LiMn2BO4 in Pc by r2SCAN meta-GGA -> computed direct band gap 2.72 eV
MnNbCl₆ in C2/c by r2SCAN+U+rVV10 -> computed direct band gap 0.48 eV
ordered Ac₂Te₂.₅S₀.₅ in P2₁/m by HSE06 hybrid DFT -> computed direct band gap 1.09 eV
Ba₂BiSbO₆ in R-3 by r2SCANh -> computed direct band gap 4.07 eV, computed band gap in the presence of spin-orbit coupling 2.70 eV, density ρ 7.47 g/cm^3, formation energy with respect to competing phases -38 meV per atom
CuPS in Cmc2₁ by HSEsol -> computed direct band gap 1.95 eV, density ρ 4.14 g/cm^3, formation energy with respect to competing phases 34 meV per atom
Fr₄TlIBr₄ in P4mm by HSE06 hybrid DFT -> computed direct band gap 3.48 eV
LuAgF₄ in Cm by HSE06 hybrid DFT -> computed direct band gap 4.61 eV, density ρ 7.76 g/cm^3, formation energy with respect to competing phases 14 meV per atom
Cs3Sb3O8 in P-3m1 by HSE06 hybrid DFT -> computed direct band gap 2.94 eV